Calculations on a vanadium atom occupying a Zr lattice site in monoclinic zirconium dioxide (net spin 1 μB at charge 0 and 2 μB at charge -1) with HISS + one-dimensional multiphonon theory with HSE06 coupling (remark: the carrier changes its orbital on the way; the host also self-traps holes; from an extrapolated curve; other routes probably dominate; such values missed their lab check badly, and real capture can be far faster) yield a direct multiphonon capture cross-section at 300 K (hole capture at charge -1) of 8.8e-20 cm². Calculations on As on Si's site next to Sb on Si's site in diamond cubic Si in Fd-3m (net spin 0 μB at charge +2 and 1 μB at charge +1) with r²SCAN + one-dimensional multiphonon theory with HSE06 coupling (remark: the pair isn't bound at some charges; from an extrapolated curve; other routes probably dominate; such values missed their lab check badly, and real capture can be far faster) yield a direct multiphonon capture cross-section at 300 K (electron capture at charge +2) of 6.9e-20 cm². Calculations on C on N's site in Si2N2O in Cmc21 (net spin 0 μB at charge +1 and 1 μB at charge 0) with HISS + one-dimensional multiphonon theory with HSE06 coupling (remark: such values missed their lab check badly, and real capture can be far faster) yield a direct multiphonon capture cross-section at 300 K (hole capture at charge 0) of 3.1e-15 cm². Calculations on Hg on Al's site in alpha-Al2O3 in R-3c (net spin 0 μB at charge -1 and 1 μB at charge -2) with HSE06 + one-dimensional multiphonon theory (remark: such values missed their lab check badly, and real capture can be far faster) yield a direct multiphonon capture cross-section at 300 K (electron capture at charge -1) of 3.5e-16 cm², a direct multiphonon capture cross-section at 150 K (electron capture at charge -1) of 7.8e-17 cm², a direct multiphonon capture cross-section at 450 K (electron capture at charge -1) of 7.2e-16 cm², a direct multiphonon capture coefficient at 300 K (electron capture at charge -1) of 6.6e-09 cm³/s and an activation energy of the capture cross-section near 300 K (electron capture at charge -1) of 0.05 eV. Calculations on a Cr atom occupying a Ti lattice site in anatase (titanium dioxide) (net spin 1 μB at charge +1 and 2 μB at charge 0) with DD-r²SCAN + one-dimensional multiphonon theory with HSE06 coupling (remark: other routes probably dominate; such values missed their lab check badly, and real capture can be far faster) yield a direct multiphonon capture cross-section at 300 K (electron capture at charge +1) of 6.1e-20 cm². With DD-r²SCAN + one-dimensional multiphonon theory with HSE06 coupling, we obtain for W on Hf's site next to a vacancy of O in monoclinic HfO2 in P21/c (on the O site with 3 Hf neighbours at a mean 2.08 Å, net spin 2 μB at charge 0 and 3 μB at charge -1, in a metastable form at charge 0) (remark: such values missed their lab check badly, and real capture can be far faster) a direct multiphonon capture cross-section at 300 K (electron capture at charge 0) of 3.7e-16 cm². Calculations on a pair made of a P atom occupying a Si lattice site and an O self-interstitial in α-quartz silica (net spin 1 μB at charge 0 and 0 μB at charge -1, in a metastable form at charge -1) with HISS + one-dimensional multiphonon theory with HSE06 coupling (remark: depends on where the coupling is taken; such values missed their lab check badly, and real capture can be far faster) yield a direct multiphonon capture cross-section at 300 K (electron capture at charge 0) of 6.4e-24 cm². Calculations on a vacancy on the O sublattice in ceria (cerium dioxide) in Fm-3m, no. 225 (net spin 0 μB at charge +2 and 1 μB at charge +1) with DD-r²SCAN + one-dimensional multiphonon theory with HSE06 coupling (remark: from an extrapolated curve; near or past the s-wave limit, so it only shows fast capture; such values missed their lab check badly, and real capture can be far faster) yield a direct multiphonon capture cross-section at 300 K (electron capture at charge +2) of 1.3e-13 cm². With HISS + one-dimensional multiphonon theory with HSE06 coupling, we obtain for a Fe atom occupying a Zn lattice site in sphalerite zinc telluride (net spin 4 μB at charge 0 and 3 μB at charge -1) (remark: other routes probably dominate; depends on where the coupling is taken; such values missed their lab check badly, and real capture can be far faster) a direct multiphonon capture cross-section at 300 K (electron capture at charge 0) of 1.2e-24 cm². With HISS + one-dimensional multiphonon theory with HSE06 coupling, we obtain for a pair made of a Sc atom occupying a Hf lattice site and a vacancy on the O sublattice in HZO (HfZrO4) in Pc, no. 7 (on the O site with 2 Hf + 2 Zr neighbours at a mean 2.19 Å, net spin 0 μB at charge -1 and 1 μB at charge -2) (remark: the pair isn't bound at some charges; from an extrapolated curve; such values missed their lab check badly, and real capture can be far faster) a direct multiphonon capture cross-section at 300 K (electron capture at charge -1) of 1.1e-16 cm². With HISS + one-dimensional multiphonon theory with HSE06 coupling, we obtain for a pair made of a C atom occupying an As lattice site and a vacancy on the Ga sublattice in zinc-blende gallium arsenide (net spin 1 μB at charge -1 and 2 μB at charge -2, in a metastable form at charge -1) (remark: may be a broken-symmetry spin state; the pair isn't bound at some charges; the carrier changes its orbital on the way; from an extrapolated curve; near or past the s-wave limit, so it only shows fast capture; such values missed their lab check badly, and real capture can be far faster) a direct multiphonon capture cross-section at 300 K (hole capture at charge -2) of 8.1e-14 cm². Calculations on a Ge atom occupying an Y lattice site in bixbyite yttria (on the Y site with 6 O neighbours at a mean 2.28 Å, net spin 0 μB at charge -1 and 1 μB at charge -2, in a metastable form at charge -1) with r²SCAN + one-dimensional multiphonon theory with HSE06 coupling (remark: one vibration describes it poorly; such values missed their lab check badly, and real capture can be far faster) yield a direct multiphonon capture cross-section at 300 K (electron capture at charge -1) of 1.3e-20 cm². With HSE06 + one-dimensional multiphonon theory, we obtain for a Cl atom occupying a S lattice site in 2H-tungsten disulfide (net spin 0 μB at charge +1 and 1 μB at charge 0) (remark: such values missed their lab check badly, and real capture can be far faster) a direct multiphonon capture cross-section at 300 K (hole capture at charge 0) of 2.7e-20 cm², a direct multiphonon capture cross-section at 150 K (hole capture at charge 0) of 8.3e-23 cm², a direct multiphonon capture cross-section at 450 K (hole capture at charge 0) of 5.6e-19 cm², a direct multiphonon capture coefficient at 300 K (hole capture at charge 0) of 4.1e-13 cm³/s and an activation energy of the capture cross-section near 300 K (hole capture at charge 0) of 0.21 eV. With HSE06 + one-dimensional multiphonon theory, we obtain for a Cr atom occupying a B lattice site in c-boron arsenide (net spin 3 μB at charge 0 and 4 μB at charge -1) (remark: the carrier changes its orbital on the way; from an extrapolated curve; other routes probably dominate; such values missed their lab check badly, and real capture can be far faster) a direct multiphonon capture cross-section at 300 K (electron capture at charge 0) of 5.4e-21 cm², a direct multiphonon capture cross-section at 150 K (electron capture at charge 0) of 2.2e-24 cm², a direct multiphonon capture cross-section at 450 K (electron capture at charge 0) of 3.1e-19 cm², a direct multiphonon capture coefficient at 300 K (electron capture at charge 0) of 1.1e-13 cm³/s and an activation energy of the capture cross-section near 300 K (electron capture at charge 0) of 0.28 eV. With r²SCAN + one-dimensional multiphonon theory with HSE06 coupling, we obtain for a pair made of a Li atom occupying a Zn lattice site and a N atom occupying an O lattice site in IGZO (InGaZnO4) in P2/m, no. 10 (with its cations ordered, on the O site with 2 Ga + 2 Zn neighbours at a mean 2.03 Å, net spin 1 μB at charge +1 and 0 μB at charge 0) (remark: one charge is never the lowest (negative U); the spin is unsure; other routes probably dominate; such values missed their lab check badly, and real capture can be far faster) a direct multiphonon capture cross-section at 300 K (electron capture at charge +1) of 1.4e-15 cm². Calculations on a Cr atom occupying a Sn lattice site in rutile tin dioxide (net spin 1 μB at charge +1 and 2 μB at charge 0) with DD-r²SCAN + one-dimensional multiphonon theory with HSE06 coupling (remark: the spin is unsure; other routes probably dominate; such values missed their lab check badly, and real capture can be far faster) yield a direct multiphonon capture cross-section at 300 K (hole capture at charge 0) of 4.7e-18 cm². Calculations on C on Si's site next to interstitial F in 4H-SiC in P63mc (on the hexagonal site of Si, net spin 1 μB at charge 0 and 0 μB at charge -1, in a metastable form at charge -1) with r²SCAN + one-dimensional multiphonon theory with HSE06 coupling (remark: one charge is never the lowest (negative U); the pair isn't bound at some charges; such values missed their lab check badly, and real capture can be far faster) yield a direct multiphonon capture cross-section at 300 K (electron capture at charge 0) of 1.4e-16 cm². With r²SCAN + one-dimensional multiphonon theory with HSE06 coupling, we obtain for a B self-interstitial in zinc-blende boron nitride (net spin 1 μB at charge +2 and 0 μB at charge +1) (remark: one charge is never the lowest (negative U); one vibration describes it poorly; such values missed their lab check badly, and real capture can be far faster) a direct multiphonon capture cross-section at 300 K (hole capture at charge +1) of 1.2e-18 cm². With HISS + one-dimensional multiphonon theory with HSE06 coupling, we obtain for a pair made of an O atom occupying a N lattice site and a S atom occupying a N lattice site in wurtzite gallium nitride in P63mc, no. 186 (net spin 1 μB at charge +1 and 0 μB at charge 0) (remark: one charge is never the lowest (negative U); the pair isn't bound at some charges; one vibration describes it poorly; other routes probably dominate; near or past the s-wave limit, so it only shows fast capture; such values missed their lab check badly, and real capture can be far faster) a direct multiphonon capture cross-section at 300 K (electron capture at charge +1) of 3.5e-13 cm². With HSE06 + one-dimensional multiphonon theory, we obtain for a P atom occupying an O lattice site in monoclinic gallium(III) oxide (on the O site with 3 Ga neighbours at a mean 1.91 Å, net spin 1 μB at charge +2 and 0 μB at charge +1, in a metastable form at charge +1) (remark: one charge is never the lowest (negative U); the host also self-traps holes; the repulsion is overstated; such values missed their lab check badly, and real capture can be far faster) a direct multiphonon capture cross-section at 300 K (hole capture at charge +1) of 7.8e-23 cm², a direct multiphonon capture cross-section at 450 K (hole capture at charge +1) of 1.2e-21 cm², a direct multiphonon capture coefficient at 300 K (hole capture at charge +1) of 4.7e-16 cm³/s and an activation energy of the capture cross-section near 300 K (hole capture at charge +1) of 0.18 eV.